Compound; Space group; System; Functional; Remark; Result
LaN2; No. 15; -; BLYP; -; energy of formation -0.86 eV/atom
AlBiO3; C2/m; +2% biaxial strain in the (001) plane; DD-r2SCANH; -; computed band gap 4.51 eV
ordered Ag2Sn0.25Ge0.75; No. 1; -; DFT (PBEsol); -; volume 17.5 Å³/atom
VCrIr3Fe3; No. 187; -; DFT-LDA; doubtful; net moment 0.43 μB/atom
Ti2Pd; P4/nmm; -; DFT (r2SCAN); -; "density 6.886 g/cm³; mean distance to the nearest neighbour 2.680 Å; lattice constant a 3.192 Å; lattice constant c 9.569 Å; mean distance from the Ti site to its 8 nearest neighbours 2.785 Å"
CsAcSeTe; No. 160; -2.4% uniaxial strain along [0001], other dimensions held; r2SCAN+D3(BJ)-ATM; -; "energy relative to the unstrained cell 3.534 meV/atom; uniaxial stress, positive in tension -1.139 GPa"
ordered ZrS1.75Te0.25; No. 160; -; DFT (PBEsol); -; volume 23.6 Å³/atom
PtZn2Ga; No. 194; -; BLYP; -; density of states within about 0.2 eV of the Fermi level 0.228 states/eV per atom
BaCa3Zn4Ge4; No. 12; -1.6% uniaxial strain along [001]; DFT (PBEsol); -; "density of states within about 0.4 eV of the Fermi level 0.259 states/eV per atom; energy relative to the unstrained cell 2.258 meV/atom; uniaxial stress, positive in tension -2.044 GPa"
eta-manganese(II) nitride; -; +3% biaxial strain in the (001) plane; DFT (PBEsol); -; volume 9.7 Å³/atom
La2GaSn; Amm2; on the lattice of Sr2GaSn; PBEsol+SOC; -; "density of states within about 0.2 eV of the Fermi level 1.089 states/eV per atom; mean Fermi velocity 2.245 10⁵ m/s"
Rb2TaSCl5; I4mm; -; PET-MAD-S 1.6+D3(BJ) (machine-learned potential); without LO-TO splitting; top optical phonon 479 cm-1